DFT results

| Crystal | Space group | Case | Functional | Remark | Formation energy from the elements [eV/atom] |
|---|---|---|---|---|---|
| Mn3Co | P4/mmm, tetragonal | - | vdW-DF-C09 | doubtful | 0.1 |
| AlScSi2O7 | C2, monoclinic | - | DFT (PBEsol) | doubtful | -3.1 |
| Sn2HfSiO8 | P2, monoclinic | - | r2SCAN+rVV10 | - | -2.6 |
| ZnPdO2 | Pmna, orthorhombic | - | DFT (PBE) | - | -0.9 |
| Ge3Si | R3m, rhombohedral | - | SevenNet-0 (machine-learned potential) | - | 0.0 |
| Fe6GaAs | P-6m2, hexagonal | spins ferromagnetic | SCAN | doubtful: it includes the strain energy of another functional's geometry | -0.1 |
| KBiO2 | P4mm | - | SevenNet-l3i5 (machine-learned potential) | doubtful: it relaxed to a cell whose proportions differ from the given one's by over 8% | -1.2 |
| Fe2Co3Pt3 | R-3m | - | RPBE | doubtful: it includes the strain energy of another functional's geometry | 0.0 |
| Pb2InN | Cmcm, orthorhombic | - | PET-MAD-S 1.6 (machine-learned potential) | - | 0.4 |
| In4P3As | Cm, monoclinic | - | DFT (PBEsol) | - | -0.2 |
| zinc germanium nitride (ZnGeN2) | P3m1, trigonal | - | DFT (PBE) | doubtful: it includes the strain energy of another functional's geometry | 0.0 |
| HfAlN | P31m, trigonal | - | DFT-LDA | doubtful: it includes the strain energy of another functional's geometry | -0.9 |
| Ti3NbCo8 | R3m, rhombohedral | - | SevenNet-l3i5 (machine-learned potential) | - | -0.3 |
| TiCo4Al | F-43m, cubic | - | MACE-MPA-0 (machine-learned potential) | - | -0.3 |
| HfTi6C7 | R-3m, rhombohedral | - | r2SCAN meta-GGA | doubtful: it includes the strain energy of another functional's geometry | -1.0 |
| Cs2LiGaBr6 | P4/mmm, tetragonal | - | DFT (PBE) | - | -1.4 |